Simulation summary

- CH3CO* dissociation into CH3* and CO* on Mo(110): RPBE//rev-vdW-DF2 energy barrier for the surface reaction from the adsorbed initial state 1.39 eV
- the reaction CCHC(C)CO* → CCHCC* + CO* on Ru(10-11): RPBE//rev-vdW-DF2 energy barrier for the surface reaction from the adsorbed initial state 0.52 eV
- the reaction SiSiSi* → Si2* + Si* on Rh(111): rev-vdW-DF2 (remark: this method missed its lab check; an adsorbate's atoms are at most weakly bonded to each other) energy barrier for the surface reaction from the adsorbed initial state 0.12 eV